Simulation summary

Formula; Symmetry; System; Theory; Result
YMn₃Ni₂; P6/mmm, no. 191; -; r2SCAN; "gain of a spin spiral over the lowest collinear order 0.0 meV per magnetic atom; twist of the spin spiral 0 ° per nm; angle from collinear of the spiral's nearest spins that turn 0.00 °"
thallium antimony sulfide; R-3m, no. 166; -; r²SCAN+rVV10; formation energy -0.4 eV/atom
FeCo₄SiB₂; I4/mcm, no. 140; (102)-oriented surface; r2SCAN; surface energy 2.1 J/m2
Cu₃ZrO₅; P2₁/c, no. 14; -; r2SCAN; formation energy -1.7 eV/atom